Simulation summary

According to HSE06, C_N in β-Si3N4 [P63/m, hexagonal] (global-minimum configuration found for each charge state) (remark: not checked against measurements) has a relaxation volume at charge +1, Fermi level at the top of the valence band of 1.4 Å³, a relaxation volume for q = +1, EF at the CBM of 3.6 Å³, a ∂E^f/∂ε_biax, (001) plane, tensile ε > 0, q = +1, EF = VBM of -235 meV/% and a dE_f/dε (uniaxial stress ∥ [100], tensile ε > 0, q = +1, EF = E_VBM) of -68 meV/%.

At the HSE06 level, Te on O's site in monoclinic HfO2 [P21/c] (in its lowest form at each charge) (remark: not checked against measurements) shows a V_rel (q = 0) of 13.4 Å³, a strain derivative of the formation energy in charge state 0 under tensile biaxial strain in the (001) plane of -483 meV/% and a ∂E_form/∂ε for [100] uniaxial loading with free lateral relaxation, tensile strain positive, charge 0 of -84 meV/%.

According to DD-r²SCAN, Ag_i in alpha-quartz SiO2 (global-minimum configuration found for each charge state) (remark: not checked against measurements) has a relaxation volume at charge +1, Fermi level at the top of the valence band of 20.5 Å³, a relaxation volume for q = +1, EF at the CBM of 41.2 Å³, a ∂E^f/∂ε_biax, (001) plane, tensile ε > 0, q = +1, EF = VBM of -104 meV/%, a strain derivative of the defect formation energy for uniaxial stress along [100] (tensile strain positive), charge state +1, EF at the VBM, minimum over defect orientations of -64 meV/% and an upper limit over orientations of the formation energy vs. tensile strain slope, uniaxial stress along [100], charge +1, Fermi energy at the valence band edge of -6 meV/%.

At the r2SCAN level, Pt_Ga in GaN (global-minimum configuration found for each charge state) (remark: not checked against measurements) shows a relaxation volume at charge +1, Fermi level at the top of the valence band of 5.8 Å³, a relaxation volume for q = +1, EF at the CBM of 11.6 Å³, a ∂E^f/∂ε_biax, (001) plane, tensile ε > 0, q = +1, EF = VBM of -188 meV/%, a strain derivative of the defect formation energy for uniaxial stress along [100] (tensile strain positive), charge state +1, EF at the VBM, minimum over defect orientations of -86 meV/% and an upper limit over orientations of the formation energy vs. tensile strain slope, uniaxial stress along [100], charge +1, Fermi energy at the valence band edge of -52 meV/%.

At the r2SCAN level, Li_i in bixbyite In2O3 (at the global minimum of its migration energy profile) (remark: not checked against measurements) shows a relaxation volume at charge +1, Fermi level at the top of the valence band of 5.9 Å³ and a relaxation volume for q = +1, EF at the CBM of 11.3 Å³.

According to DD-r²SCAN, Al on C's site in C [Fd-3m] (in its lowest form at each charge) has a relaxation volume at charge -1, Fermi level at the top of the valence band of 10.2 Å³, a relaxation volume for q = -1, EF at the CBM of 9.3 Å³, a ∂E^f/∂ε_biax, (001) plane, tensile ε > 0, q = -1, EF = VBM of -531 meV/% and a dE_f/dε (uniaxial stress ∥ [110], tensile ε > 0, q = -1, EF = E_VBM) of -263 meV/%.

At the HSE06 level, a nearest-neighbor As_Si–As_Si pair in Si (global-minimum configuration found for each charge state) (remark: the pair may not be bound) shows a relaxation volume at charge +2, Fermi level at the top of the valence band of 5.6 Å³, a relaxation volume for q = +2, EF at the CBM of -0.1 Å³, a ∂E^f/∂ε_biax, (001) plane, tensile ε > 0, q = +2, EF = VBM of -43 meV/% and a dE_f/dε (uniaxial stress ∥ [110], tensile ε > 0, q = +2, EF = E_VBM) of -20 meV/%.

At the HSE06 level, Y_La in hexagonal La2O3 [P-3m1, trigonal] (global-minimum configuration found for each charge state) (remark: not checked against measurements) shows a relaxation volume at charge +1, Fermi level at the top of the valence band of -2.8 Å³ and a relaxation volume for q = +1, EF at the CBM of -1.9 Å³.

According to r2SCAN, V_Al in CuAl [C2/m, monoclinic] (Al(4i) site with dNN = 2.50 Å (to Cu), cell angle β = 125°) has a relaxation volume V_rel calculated with a supercell of 240 lattice sites of -4.2 Å³ and a d_min(vacancy–Cu) of 2.48 angstrom.

According to HSE06, Tc_Al in AlN (global-minimum configuration found for each charge state) (remark: not checked against measurements) has a relaxation volume at charge +1, Fermi level at the top of the valence band of 3.8 Å³, a relaxation volume for q = +1, EF at the CBM of 10.8 Å³, a ∂E^f/∂ε_biax, (001) plane, tensile ε > 0, q = +1, EF = VBM of -45 meV/%, a strain derivative of the defect formation energy for uniaxial stress along [100] (tensile strain positive), charge state +1, EF at the VBM, minimum over defect orientations of -21 meV/% and an upper limit over orientations of the formation energy vs. tensile strain slope, uniaxial stress along [100], charge +1, Fermi energy at the valence band edge of -6 meV/%.

At the r2SCAN level, H trapped at a vacancy of Zr in ZrSi2 [Cmcm] (H next to 1 Si and 1 Zr) (remark: rough, from a coarse k-mesh) shows a trace of the relaxation volume tensor of -4.4 Å³.

According to r2SCAN, interstitial C in MgO [Fm-3m] (in the lowest form on its migration path) (remark: not checked against measurements) has a V_rel (q = 0) of 18.0 Å³.

At the DD-r²SCAN level, As on Si's site next to B on Si's site in 4H-SiC [P63mc] (in its lowest form at each charge) (remark: not checked against measurements) shows a V_rel (q = 0) of -4.5 Å³, a strain derivative of the formation energy in charge state 0 under tensile biaxial strain in the (001) plane of 123 meV/%, a dE_f/dε for uniaxial stress ∥ [100] (ε > 0 in tension, q = 0, min. over orientations) of 49 meV/% and a strain derivative of the defect formation energy for uniaxial stress along [100] (tensile strain positive), charge state 0, maximum over defect orientations of 50 meV/%.

According to r2SCAN, V_Al in Al3Ir [P63/mmc, hexagonal] (site with 2 equivalent positions in the cell and -6m2 symmetry) (remark: the crystal distorts easily, so it may depend on the cell) has a relaxation volume V_rel calculated with a supercell of 144 lattice sites of -4.7 Å³.

At the r2SCAN level, In_Sc in L12 Al3Sc (remark: not checked against measurements) shows a trace of the relaxation volume tensor of 8.6 Å³, a strain derivative of the formation energy under tensile biaxial strain in the (001) plane of -80 meV/% and a strain coefficient of the formation energy for uniaxial stress along [100], tension positive of -33 meV/%.

According to r2SCAN, Sc_Ta in Ta [Im-3m, cubic] has a relaxation volume V_rel calculated with a supercell of 216 lattice sites of 3.8 Å³, a nearest defect atom–Ta distance of 2.93 angstrom and a Bader charge on the Sc point-defect atom of 1.36 e.

At the RPBE level, Pt_Ru in Ru (remark: the same calculation in PBEsol missed its lab check) shows a trace of the relaxation volume tensor of 1.7 Å³, a strain derivative of the formation energy under tensile biaxial strain in the (001) plane of -37 meV/% and a strain coefficient of the formation energy for uniaxial stress along [100], tension positive of -14 meV/%.

According to r2SCAN, H trapped at a vacancy of Zr in ZrC [Fm-3m] (H next to 5 Zr, host C displaced off the lattice sites) (remark: rough, from a coarse k-mesh) has a trace of the relaxation volume tensor of 2.8 Å³.

According to r2SCAN, Ru_i in RuAl [Pm-3m, cubic] (ruthenium split-interstitial pair centered on an ruthenium lattice site, approx. ⟨010⟩-oriented) has a relaxation volume V_rel calculated with a supercell of 108 lattice sites of 26.3 Å³ and a Bader net charge of the ruthenium interstitial of -1.39 e.

According to r2SCAN, V_Si in YSi [Cmcm, orthorhombic] has a relaxation volume V_rel calculated with a supercell of 96 lattice sites of 0.1 Å³.

According to r2SCAN, Ge on Mo's site in MoSi2 [I4/mmm] has a relaxation volume V_rel calculated with a supercell of 225 lattice sites of 7.2 Å³, a nearest defect atom–Si distance of 2.70 angstrom and a Bader charge on the Ge point-defect atom of -0.05 e.

According to HSEsol, Zn_Al in α-Al2O3 (global-minimum configuration found for each charge state) (remark: not checked against measurements) has a V_rel (q = 0) of 3.9 Å³.

At the r2SCAN level, N_i in MnP-type NiSi (at the global minimum of its migration energy profile) (remark: a rival form or path lies close; not checked against measurements) shows a trace of the relaxation volume tensor of 8.7 Å³.

At the HSEsol level, a nearest-neighbor W_In–V_Ga pair in InGaZnO4 [P2/m, monoclinic] (cation-ordered structure, lowest-energy configuration for each charge state) (remark: not checked against measurements) shows a relaxation volume at charge +1, Fermi level at the top of the valence band of 1.9 Å³ and a relaxation volume for q = +1, EF at the CBM of 5.5 Å³.

At the r2SCAN level, C on O's site next to Si on Hf's site in HfZrO4 [Pc] (an ordered alloy, in its lowest form at each charge) (remark: not checked against measurements) shows a relaxation volume at charge -2, Fermi level at the top of the valence band of 9.3 Å³, a relaxation volume for q = -2, EF at the CBM of 5.2 Å³, a ∂E^f/∂ε_biax, (001) plane, tensile ε > 0, q = -2, EF = VBM of -191 meV/% and a dE_f/dε (uniaxial stress ∥ [100], tensile ε > 0, q = -2, EF = E_VBM) of -23 meV/%.

At the r2SCAN level, the V_Al–He complex in CuAl2 [I4/mcm, tetragonal] (9 Al and 4 Cu around the helium atom) (remark: rough, from a coarse k-mesh) shows a trace of the relaxation volume tensor of 1.1 Å³.

According to r2SCAN, B on Si's site next to interstitial H in HfSiO4 [I41/amd] (in its lowest form at each charge) (remark: the pair may not be bound; not checked against measurements) has a relaxation volume at charge -2, Fermi level at the top of the valence band of 3.2 Å³, a relaxation volume for q = -2, EF at the CBM of -4.7 Å³, a ∂E^f/∂ε_biax, (001) plane, tensile ε > 0, q = -2, EF = VBM of -7 meV/%, a strain derivative of the defect formation energy for uniaxial stress along [100] (tensile strain positive), charge state -2, EF at the VBM, minimum over defect orientations of -32 meV/% and an upper limit over orientations of the formation energy vs. tensile strain slope, uniaxial stress along [100], charge -2, Fermi energy at the valence band edge of 26 meV/%.

At the DD-r²SCAN level, a nearest-neighbor Si_Zr–O_i pair in baddeleyite (ZrO2) (global-minimum configuration found for each charge state) (remark: not checked against measurements) shows a V_rel (q = 0) of 0.0 Å³, a strain derivative of the formation energy in charge state 0 under tensile biaxial strain in the (001) plane of 48 meV/% and a ∂E_form/∂ε for [100] uniaxial loading with free lateral relaxation, tensile strain positive, charge 0 of -16 meV/%.

According to r2SCAN, Au_Co in epsilon-CoSi (remark: not checked against measurements) has a trace of the relaxation volume tensor of 9.7 Å³, a strain derivative of the formation energy under tensile biaxial strain in the (001) plane of -184 meV/% and a strain coefficient of the formation energy for uniaxial stress along [100], tension positive of -67 meV/%.

At the r2SCAN level, F trapped at a vacancy in W [Pm-3n] (the lowest of the inequivalent W sites, F next to 3 W) (remark: rough, from a coarse k-mesh) shows a trace of the relaxation volume tensor of -1.7 Å³.

At the HSEsol level, In on Sn's site next to interstitial H in rutile SnO2 [P42/mnm] (in its lowest form at each charge) (remark: not checked against measurements) shows a relaxation volume at charge +1, Fermi level at the top of the valence band of 6.7 Å³ and a relaxation volume for q = +1, EF at the CBM of 15.3 Å³.

According to PBEsol, Si_i in GaP (at the global minimum of its migration energy profile) (remark: a rival form or path lies close; not checked against measurements) has a relaxation volume at charge +2, Fermi level at the top of the valence band of 21.8 Å³ and a relaxation volume for q = +2, EF at the CBM of 15.0 Å³.